When Mg6IrPd2 (P-3m1) is calculated with AM05, the density of states within about 0.4 eV of the Fermi level is 0.351 states/eV per atom.
We ran r²SCAN on a neutral platinum monovacancy (VPt) (next to 4 Au and 8 Pt) in W-Pt-Au compound WPt<sub>6</sub>Au (No. 123) (supercell of 32 atoms) and found that its density of states within about 0.4 eV of the Fermi level is 0.681 states/eV per atom.
We ran r2SCAN+rVV10 on the Ba-Au-Zn-Sn compound Ba<sub>2</sub>Au<sub>3</sub>Zn<sub>4</sub>Sn (No. 21) and found that its density of states within about 0.4 eV of the Fermi level is 0.471 states/eV per atom.
When S substituting for N (3-fold site) in a sheet of W2N3 (1 in 21) is calculated with GGA-PBEsol, the density of states within about 0.4 eV of the Fermi level is 0.341 states/eV per atom.
When a neutral Cu vacancy (site 2 of 3) in Cu4Te2S (P21/m) (28-atom cell) is calculated with HSE, the density of states within about 0.4 eV of the Fermi level is 0.383 states/eV per atom.
When the Mg-La-Al compound MgLa<sub>2</sub>Al<sub>7</sub> (No. 115) is calculated with HSE, the density of states within about 0.4 eV of the Fermi level is 0.395 states/eV per atom.
We ran GGA-PBEsol on a niobium-for-zirconium substitution (NbZr) (12-fold site) in Zr<sub>6</sub>SiSb<sub>2</sub> (No. 157) (site fraction 1/18) and found that its density of states within about 0.4 eV of the Fermi level is 0.725 states/eV per atom.
We ran GGA-PBEsol on a neutral iridium monovacancy (VIr) in Ir-Pt compound IrPt<sub>3</sub> (No. 221) (supercell of 32 atoms) and found that its density of states within about 0.4 eV of the Fermi level is 1.462 states/eV per atom.
We ran mBEEF on a neutral selenium monovacancy (VSe) (site 2 of 9) in Hf<sub>4</sub>TaSSe<sub>9</sub> (No. 1) (supercell of 30 atoms) and found that its density of states within about 0.4 eV of the Fermi level is 0.307 states/eV per atom.
When a neutral zirconium monovacancy (VZr) in ZrTa<sub>2</sub>WC<sub>4</sub> (zirconium tantalum tungsten carbide) (No. 119) (supercell of 32 atoms) is calculated with r²SCAN, the density of states within about 0.4 eV of the Fermi level is 0.250 states/eV per atom.
We ran r²SCAN on a zinc-for-indium substitution (ZnIn) in Pd<sub>2</sub>InO<sub>4</sub> (palladium indium oxide) (No. 15) (site fraction 1/4) and found that its density of states within about 0.4 eV of the Fermi level is 0.404 states/eV per atom.
When a phosphorus-for-tellurium substitution (PTe) (8-fold site) in Y<sub>7</sub>Co<sub>2</sub>Te<sub>2</sub> (yttrium cobalt telluride) (No. 44) (site fraction 1/6) is calculated with GGA-PBEsol, the density of states within about 0.4 eV of the Fermi level is 0.921 states/eV per atom.